Calculated properties

Q: What does DFT-r2SCAN give for hexagonal CaNi₂Sn (P6₃/mmc, hexagonal)?
A: The mean Bader charge (Ca) is 1.40 e, the mean Bader charge (Ni) is -0.59 e and the mean Bader charge (Sn) is -0.23 e.

Task: estimate the DFT-r2SCAN result for orthorhombic As₂MoV (Pmc2₁, orthorhombic).
Answer: mean Bader charge (V) 1.10 e, mean Bader charge (Mo) 0.67 e and mean Bader charge (As) -0.89 e

Task: estimate the r²SCAN+rVV10 result for monoclinic BiNpS₄Tl₂ (P2/m, monoclinic).
Answer: mean Bader charge (Tl) 0.60 e, mean Bader charge (Bi) 1.35 e, mean Bader charge (Np) 1.87 e and mean Bader charge (S) -1.11 e

Q: What does r²SCAN+rVV10 give for AuNb2Se4 (P3m1)?
A: The mean Bader charge (Au) is 0.11 e, the mean Bader charge (Nb) is 1.44 e and the mean Bader charge (Se) is -0.75 e.

Q: What does r²SCAN+rVV10 give for NaTl4Br5 (Immm)?
A: The mean Bader charge (Na) is 0.88 e, the mean Bader charge (Tl) is 0.66 e and the mean Bader charge (Br) is -0.71 e.

Task: estimate the r²SCAN+rVV10 result for triclinic C₁₃H₁₄N₂O₄ (P1̄, triclinic).
Answer: mean Bader charge (C) 0.35 e, mean Bader charge (H) 0.13 e, mean Bader charge (O) -1.10 e and mean Bader charge (N) -0.99 e

Task: estimate the DFT-r2SCAN result for tetragonal Ag₃GeS₄ (I4̄2m, tetragonal).
Answer: mean Bader charge (Ag) 0.49 e, mean Bader charge (Ge) 1.40 e and mean Bader charge (S) -0.72 e

Task: estimate the DFT-r2SCAN result for Rb3SrMg2F9 (P-3m1).
Answer: mean Bader charge (Rb) 0.90 e, mean Bader charge (Sr) 1.69 e, mean Bader charge (Mg) 1.79 e and mean Bader charge (F) -0.89 e

Q: What does DFT-r2SCAN give for Ca2CuGe6 (Amm2)?
A: The mean Bader charge (Ca) is 1.38 e, the mean Bader charge (Cu) is -0.33 e and the mean Bader charge (Ge) is -0.41 e.

Q: What does DFT-r2SCAN give for monoclinic CoGaLa₃ (C2/m, monoclinic)?
A: The mean Bader charge (La) is 0.88 e, the mean Bader charge (Co) is -1.30 e and the mean Bader charge (Ga) is -1.35 e.

Task: estimate the r²SCAN+rVV10 result for rhombohedral AuBi₆Pd (R3̄, rhombohedral).
Answer: mean Bader charge (Pd) -0.58 e, mean Bader charge (Au) -0.70 e and mean Bader charge (Bi) 0.21 e

Q: What does DFT-r2SCAN give for monoclinic Cd₂CuF₈ (C2/m, monoclinic)?
A: The mean Bader charge (Cu) is 1.83 e, the mean Bader charge (Cd) is 1.59 e and the mean Bader charge (F) is -0.63 e.

Task: estimate the DFT-r2SCAN result for CaNi3As2 (C2/m).
Answer: mean Bader charge (Ca) 1.38 e, mean Bader charge (Ni) -0.02 e and mean Bader charge (As) -0.66 e

Q: What does r²SCAN+rVV10 give for monoclinic C₆H₇NO₂S (Pc, monoclinic)?
A: The mean Bader charge (C) is -0.06 e, the mean Bader charge (H) is 0.20 e, the mean Bader charge (O) is -1.40 e, the mean Bader charge (N) is -1.40 e and the mean Bader charge (S) is 3.19 e.

Q: What does DFT-r2SCAN give for monoclinic IrPdPt (C2/m, monoclinic)?
A: The mean Bader charge (Ir) is 0.07 e, the mean Bader charge (Pd) is 0.08 e and the mean Bader charge (Pt) is -0.15 e.

Q: What does r²SCAN+rVV10 give for monoclinic Ag₂K₃NaSb₂ (Pm, monoclinic)?
A: The mean Bader charge (K) is 0.74 e, the mean Bader charge (Na) is 0.81 e, the mean Bader charge (Ag) is -0.34 e and the mean Bader charge (Sb) is -1.18 e.